Simulation summary

| Compound | Space group | Case | Functional | Result |
|---|---|---|---|---|
| Zr6FeSb2 | P31m | Hf substituting for Zr (14-fold site), 1 in 18 | SevenNet-l3i5 (machine-learned potential) | substitution energy 0.00 eV |
| Rb₃FeO₃ | C2/m, No. 12 | - | mBEEF | largest spin moment on one atom 3.878 μB |